PBEsol on HSE06 geometries gives a nitrogen–silicon defect pair (NC–SiC) in 4H-carborundum (4H polytype, charge 0, spin 1/2, on the hexagonal site of C and the quasi-cubic site of C, about Cs symmetry, nucleus: Si with 4 C at 1.88 Å, 4.92 Å from the atom with the most spin) (remark: this charge is never the stable one; the isotropic part lacks core polarization) an isotropic ²⁹Si hyperfine coupling a of -40.4 MHz and an axial ²⁹Si hyperfine coupling b (A∥ = a + 2b) of 0.01 MHz.